First-principles data

## Sr-La-Pt-Ga compound SrLaPt2Ga2 [P-3m1, no. 164]
MACE-MPA-0 (machine-learned potential) results
lowest optical phonon frequency at Γ (imaginary shown as negative): 52.48 cm^-1

## CdBa2SbO6 [Fm-3m, no. 225]
vdW-DF2 results
lowest optical phonon frequency at Γ (imaginary shown as negative): -88.43 cm^-1

## Bi2OS2 [P4/nmm, no. 129]
HSE06+D3 results
lowest optical phonon frequency at Γ (imaginary shown as negative): 15.91 cm^-1

## aluminum indium phosphide Al2InP3 [P6_322, no. 182], -3.6% biaxial strain in the (10-10) plane, other dimensions held
PET-OMAD-S (machine-learned potential) results
lowest optical phonon frequency at Γ (imaginary shown as negative): 75.61 cm^-1